Computed values

Q: What does r²SCAN+rVV10 give for polar o-Hf$_{0.5}$Zr$_{0.5}$O$_{2}$ co-doped with cation-site La (6.25%) and anion-site H (3.12%) (fully relaxed, one Hf$_{15}$Zr$_{15}$La$_{2}$O$_{62}$H$_{2}$ special quasirandom structure (SQS), single-domain, x_1 along the long axis and x_3 along P, with P referenced to fluorite)?
A: The clamped-ion piezoelectric constant e33 is 0.59 C/m², the internal-strain part of the piezoelectric constant e33 is -2.16 C/m² and the clamped-ion elastic constant C33 is 418 GPa.

Q: What does DFT (PBEsol) give for tantalum impurity at the Σ5 (310)[001] symmetric tilt boundary in fcc iridium (1.07 solutes per nm² of boundary) (remark: the same calculation in r2SCAN missed its lab check)?
A: The segregation energy from its most stable site in bulk Ir (negative if bound) (most stable site) is -0.33 eV.